Ag2CuMg (I4/mmm, No. 139), (110) plane strained biaxially by +2.4%; EAM (force field); lowest optical phonon at the zone centre (negative if imaginary): 96.52 cm⁻¹